crystal, system, theory, remark, VRH bulk modulus [GPa], "isotropic aggregate shear modulus, (GV + GR)/2 [GPa]"
Dy-substituted polar orthorhombic ZrO2 with Dy on 6.25% of cation sites and 1.56% of the O sites vacant to compensate it, "fully relaxed, single Zr30Dy2O63 SQS", LDA, not checked against measurements, 220, 100